{"compound": "Al₄P₃As", "space_group": "P4̄m2", "system": "(001) biaxial strain, ε = +2.25%", "method": "GGA-PBE", "average electron effective mass [m_0]": 0.35}
{"compound": "Ba₂TeO₅", "space_group": "C2/c", "method": "GGA-PBE", "average electron effective mass [m_0]": 0.53}
{"compound": "ZrSiC₂", "space_group": "P3m1", "method": "r²SCAN", "remark": "doubtful", "average electron effective mass [m_0]": 0.64}
{"compound": "HfZr₃O₈", "space_group": "Immm", "method": "TPSS", "remark": "doubtful", "average electron effective mass [m_0]": 0.84}
{"compound": "spinel MnRh₂O₄", "system": "shear strain of +6.75% between the [001] and [110] directions", "method": "GGA-PBE", "remark": "doubtful", "average electron effective mass [m_0]": 0.68}
{"compound": "Li₄NCl", "space_group": "R3̄m", "system": "(0001) biaxial strain, ε = -3%", "method": "GGA-PBEsol", "average electron effective mass [m_0]": 0.41}
{"compound": "rock-salt LiCl", "space_group": "Fm3̄m", "method": "GGA-PBE", "average electron effective mass [m_0]": 0.47}
{"compound": "LaSi₂TaO₈", "space_group": "I4̄m2", "method": "GGA-PBE", "remark": "doubtful", "average electron effective mass [m_0]": 2.37}